Computed values

Task: estimate the harmonic transition-state theory on rev-vdW-DF2 result for the reaction Ni(cyclo[CCHCHCHCH])(NO)* → Ni(NO)* + cyclo[CCHCHCHCH]* on Ni/Si-terminated NiSi(010) (axes b < a < c) (remark: this method missed its lab check on barriers).
Answer: log10 of the backward rate constant in site⁻¹ s⁻¹ at 300 °C and unit coverages 11.3

Task: estimate the harmonic transition-state theory on r2SCAN+rVV10//rev-vdW-DF2 result for the reaction Hf(CH3)2Cp2* → Hf(CH3)2(Cp)* + (Cp)* on Hf/N-terminated HfN(100) (remark: the same calculation in rev-vdW-DF2 missed its lab check on barriers; the saddle is mainly another motion than the bond's breaking).
Answer: log10 of the backward rate constant in site⁻¹ s⁻¹ at 300 °C and unit coverages -13.6 and log10 of the reactive sticking probability at 300 °C -1.0

Task: estimate the harmonic transition-state theory on r2SCAN+rVV10//rev-vdW-DF2 result for AlH(CH$_3$)$_2$* ⟶ AlH(CH$_3$)* + CH$_3$* on Al-terminated θ-CuAl$_2$(001) with an hfac areal density of 2.2 per nm² (1.83 nm² cell, hfac: hexafluoroacetylacetonate) (remark: the same calculation in rev-vdW-DF2 missed its lab check on clean surfaces' barriers; the layer rearranges into a lower form than its reference; the surface itself rearranges; counts from the reactant's rearranged layer; the search may have missed a lower arrangement of the layer).
Answer: log10 of the backward rate constant in site⁻¹ s⁻¹ at 300 °C and unit coverages 8.1

Q: What does harmonic transition-state theory on r2SCAN+rVV10//rev-vdW-DF2 give for the reaction Rh(EtCp)(cod)* + O* → Rh(cyclo[CH2CH2CHCHCH2CHCHCH])(EtCp)* + OH* on Rh(111) (cod: 1,5-cyclooctadiene) (remark: the same calculation in rev-vdW-DF2 missed its lab check on barriers; an adsorbate's ring lies on the surface, and has nearly left its metal; the slab's lower magnetic state isn't used)?
A: The log10 of the backward rate constant in site⁻¹ s⁻¹ at 300 °C and unit coverages is -13.6.

Q: What does harmonic transition-state theory on RPBE//rev-vdW-DF2 give for the reaction SiH2I2* → SiH2I* + I* on Si-terminated PtSi(011) (axes b < a < c) precovered with 15.8 Si per nm² (1.58 nm² cell) (remark: the surface itself rearranges; the layer rearranges into a lower form than its reference; the search may have missed a lower arrangement of the layer)?
A: The log10 of the backward rate constant in site⁻¹ s⁻¹ at 300 °C and unit coverages is -2.7.

Task: estimate the harmonic transition-state theory on RPBE//rev-vdW-DF2 result for the reaction SiHCl$_3$* → SiHCl$_2$* + Cl* on Si-terminated CoSi$_2$(111) precovered with 6.3 CH$_2$CHCH$_2$ per nm² (surface cell area 1.12 nm²) (remark: the surface itself rearranges; the layer rearranges into a higher form than its reference, and a lower one may exist; an adsorbed state may be short-lived; the search may have missed a lower arrangement of the layer; the barrier may be too low, as DFT didn't follow the whole path).
Answer: log10 of the backward rate constant in site⁻¹ s⁻¹ at 300 °C and unit coverages -14.2

Q: What does harmonic transition-state theory on optB88-vdW//rev-vdW-DF2 give for the dissociation of adsorbed SiH$_2$I$_2$ into adsorbed SiH$_2$I and adsorbed I on the Si-terminated (011) surface of IrSi (b < a < c setting) precovered with 8.9 Cl per nm² (surface cell area 1.57 nm²) (remark: the same calculation in rev-vdW-DF2 missed its lab check on clean surfaces' barriers; DFT didn't follow the whole path)?
A: The log10 of the backward rate constant in site⁻¹ s⁻¹ at 300 °C and unit coverages is -3.2.

Q: What does harmonic transition-state theory on rev-vdW-DF2 give for the reaction Al(CH3)3* → Al(CH3)2* + CH3* on Al/Rh-terminated RhAl(110) precovered with 3.0 PF3 per nm² (1.01 nm² cell) (remark: this method missed its lab check on clean surfaces' barriers)?
A: The log10 of the backward rate constant in site⁻¹ s⁻¹ at 300 °C and unit coverages is 7.6 and the decadic logarithm of the reactive sticking coefficient at 300 °C in the absence of blocking by the layer is 0.0.

Task: estimate the harmonic transition-state theory on RPBE//rev-vdW-DF2 result for the reaction SiI3N(CH3)2* → SiI2N(CH3)2* + I* on Mo/Si-terminated tetragonal MoSi2(110) (remark: an adsorbate has partly split; only an estimate, as no saddle converged; further bonds break past the saddle).
Answer: log10 of the backward rate constant in site⁻¹ s⁻¹ at 300 °C and unit coverages 0.5

Task: estimate the harmonic transition-state theory on r2SCAN+rVV10//rev-vdW-DF2 result for the reaction CH2C* → CHC* + H* on Al-terminated Al3Ti(110) precovered with 10.7 C per nm² (1.4 nm² cell) (remark: the same calculation in rev-vdW-DF2 missed its lab check on clean surfaces' barriers; the surface itself rearranges; the layer rearranges into a higher form than its reference, and a lower one may exist; the layer rearranges into a lower form than its reference; the layer has a lower arrangement that the search missed; counts from the reactant's rearranged layer; may include a further rebuilding of the surface).
Answer: log10 of the backward rate constant in site⁻¹ s⁻¹ at 300 °C and unit coverages 4.2

Q: What does harmonic transition-state theory on optB88-vdW//rev-vdW-DF2 give for the reaction Ir(hfac)(CO)* → Ir(CO)* + hfac* on Ir(100) (hfac: hexafluoroacetylacetonate) (remark: the same calculation in rev-vdW-DF2 missed its lab check on barriers; the barrier may be too low, as DFT didn't follow the whole path)?
A: The log10 of the backward rate constant in site⁻¹ s⁻¹ at 300 °C and unit coverages is 5.9.

Task: estimate the harmonic transition-state theory on RPBE//rev-vdW-DF2 result for SiCl$_2$(CH$_3$)$_2$(a) → SiCl$_2$CH$_3$(a) + CH$_3$(a) on the copper (111) surface.
Answer: log10 of the backward rate constant in site⁻¹ s⁻¹ at 300 °C and unit coverages -1.3 and log10 of the reactive sticking probability at 300 °C -29.6